Calculated properties

Formula & Space group & Functional & Hole mass (harmonic mean over directions) [m_e] & Shear modulus (Hill average) [GPa] & Young's modulus (Hill average) [GPa] & Poisson's ratio (Hill average) & Longitudinal speed of sound in a polycrystal [km/s] \\
\hline
MgHfO3 & C2/m & PBE & 3.024 & 38.56 & 102.1 & 0.323 & 4.816 \\